LAK gives Co replacing Ti in O3-NaTiO2 (1 of 7 replaced) a density of states N(E) averaged over approximately EF ± 0.4 eV of 0.215 states/eV per atom. PBE predicts that Bi replacing Pb in MgAu2PbSn2 intermetallic in R3m, rhombohedral (1 of 4 replaced) has a density of states N(E) averaged over approximately EF ± 0.4 eV of 0.378 states/eV per atom. PBE gives Ti7NbC4 (titanium niobium carbide) in R3m, rhombohedral a density of states N(E) averaged over approximately EF ± 0.4 eV of 0.571 states/eV per atom. r2SCAN predicts that hcp Sc in P63/mmc has a density of states N(E) averaged over approximately EF ± 0.4 eV of 1.688 states/eV per atom. PBEsol gives a neutral Ga antisite on the As site in InGaNAs in P3m1, trigonal (cell size N_atoms = 36) a density of states N(E) averaged over approximately EF ± 0.4 eV of 0.109 states/eV per atom. PBE gives Nb2VSn in Ama2 (remark: doubtful) a density of states N(E) averaged over approximately EF ± 0.4 eV of 1.133 states/eV per atom. RPBE predicts that Cu2Sb in P4/nmm has a density of states N(E) averaged over approximately EF ± 0.4 eV of 0.282 states/eV per atom. PBEsol predicts that Ga replacing Si (next to 3 Si and 1 Sn) in ordered Si0.5Ge0.25Sn0.25 in P3m1, trigonal (Ga doping level: 12.5%) has a density of states N(E) averaged over approximately EF ± 0.4 eV of 0.141 states/eV per atom. PBE gives Fe7Co in Im-3m a density of states N(E) averaged over approximately EF ± 0.4 eV of 0.859 states/eV per atom, a spin polarisation in the vicinity of the Fermi level of 14.36 % and a highest spin moment of any atom of 2.328 Bohr magnetons. RPBE predicts that BaSrRuSnO6 in I-4, tetragonal has a density of states N(E) averaged over approximately EF ± 0.4 eV of 0.330 states/eV per atom, a spin polarisation in the vicinity of the Fermi level of -83.53 % and a highest spin moment of any atom of 1.083 Bohr magnetons. LDA predicts that spinel ZnNi2O4 has a density of states N(E) averaged over approximately EF ± 0.4 eV of 0.596 states/eV per atom, a spin polarisation in the vicinity of the Fermi level of 64.86 % and a highest spin moment of any atom of 0.681 Bohr magnetons. r2SCAN gives HfZrN in Pmn21 a density of states N(E) averaged over approximately EF ± 0.4 eV of 0.414 states/eV per atom. PBE+D3 gives CSi3 in P-4m2, tetragonal a density of states N(E) averaged over approximately EF ± 0.4 eV of 0.128 states/eV per atom. PBE predicts that CsCl-type TiFe has a density of states N(E) averaged over approximately EF ± 0.4 eV of 0.406 states/eV per atom. r2SCAN gives Sc4IrCuZn2 intermetallic in R-3m, rhombohedral (remark: doubtful: the average over energy may be far from the value at the Fermi level itself, and can even change the other way) a density of states N(E) averaged over approximately EF ± 0.4 eV of 0.570 states/eV per atom. PBE+U predicts that LiFeP (lithium iron phosphide) in P4/nmm, tetragonal has a density of states N(E) averaged over approximately EF ± 0.4 eV of 0.447 states/eV per atom.